Simulation summary

C16H18CuN4O12 in P-1 by HSE06 hybrid DFT -> largest absolute integrated magnetization in any Cu atomic sphere 0.77 μ_B
Ba3RuN3 in Cmcm by r2SCAN meta-GGA -> partial DOS of Ba 5d states at E_F per eV and Ba atom 0.16, partial DOS of Ru 4d states at E_F per eV and Ru atom 0.34, partial DOS of N 2p states at E_F per eV and N atom 0.14
CdSeO3 in P21/c by r2SCAN meta-GGA -> average electron effective mass 1.20 m_0
CuSiF6 in P-1 by r2SCAN meta-GGA -> elastic stiffness C45 -2.6 GPa, elastic stiffness C46 10.7 GPa, elastic stiffness C56 15.0 GPa
Sc4Ga3Sn in Imm2 by r2SCAN meta-GGA -> incompressibility 81 GPa
C24H28B2CaN16O2 in P-1 by HSE06 hybrid DFT -> theoretical band gap 5.47 eV
Y3Mg3C in Fd-3m by r2SCAN meta-GGA -> elastic stiffness C11 115 GPa, elastic stiffness C12 34.5 GPa, elastic stiffness C44 31.4 GPa
Y3CoSn3 in C2/m by r2SCAN meta-GGA -> mean atomic volume 24.8 Å^3/atom